First-principles data

1. H2O/W(110) adsorption system: optB88-vdW//rev-vdW-DF2 (remark: the same calculation in rev-vdW-DF2 missed its lab check on binding energies) adsorption Gibbs free energy ΔG_ads(T, p) at T = 200 °C and p = 10 Pa, harmonic approximation 0.37 eV, adsorption Gibbs free energy ΔG_ads(T, p) at T = 300 °C and p = 10 Pa, harmonic approximation 0.58 eV, adsorption Gibbs free energy ΔG_ads(T, p) at T = 400 °C and p = 10 Pa, harmonic approximation 0.79 eV
2. adsorbed SiHCl3 on Co/Si-terminated CoSi2(110): r²SCAN+rVV10//rev-vdW-DF2 (remark: the same calculation in rev-vdW-DF2 missed its lab check on binding energies; some starts fell apart, so it may be short-lived) adsorption Gibbs free energy ΔG_ads(T, p) at T = 200 °C and p = 10 Pa, harmonic approximation 0.73 eV, adsorption Gibbs free energy ΔG_ads(T, p) at T = 300 °C and p = 10 Pa, harmonic approximation 0.97 eV, adsorption Gibbs free energy ΔG_ads(T, p) at T = 400 °C and p = 10 Pa, harmonic approximation 1.20 eV
3. CH4 adsorbate on an ε-TaN(10-11) slab with N termination: rev-vdW-DF2 (remark: this method missed its lab check on binding energies) adsorption Gibbs free energy ΔG_ads(T, p) at T = 200 °C and p = 10 Pa, harmonic approximation 0.55 eV, adsorption Gibbs free energy ΔG_ads(T, p) at T = 300 °C and p = 10 Pa, harmonic approximation 0.74 eV, adsorption Gibbs free energy ΔG_ads(T, p) at T = 400 °C and p = 10 Pa, harmonic approximation 0.94 eV
4. HBr adsorbed on C54-TiSi2(111) with Si termination: optB88-vdW//rev-vdW-DF2 (remark: the same calculation in rev-vdW-DF2 missed its lab check on binding energies) adsorption Gibbs free energy ΔG_ads(T, p) at T = 200 °C and p = 10 Pa, harmonic approximation 0.71 eV, adsorption Gibbs free energy ΔG_ads(T, p) at T = 300 °C and p = 10 Pa, harmonic approximation 0.91 eV, adsorption Gibbs free energy ΔG_ads(T, p) at T = 400 °C and p = 10 Pa, harmonic approximation 1.12 eV